NaLaS2 (R3m) was studied in an optimally tuned hybrid (PBE-based), where its optimally tuned α_SR equals 34.2 % and its spread Ω of the Wannier function used in the optimal tuning equals 2.41 Å². Li2FeC (P6/mmm) was studied in r2SCAN meta-GGA, where its net magnetization equals 0.00 μB/atom. HfSiTe4 (Cmc21) was studied in r²SCAN+rVV10, where its formation energy equals -0.50 eV per atom. Within r2SCAN meta-GGA, CoBeSi (Pnma) is found to have a bulk modulus of 160 GPa.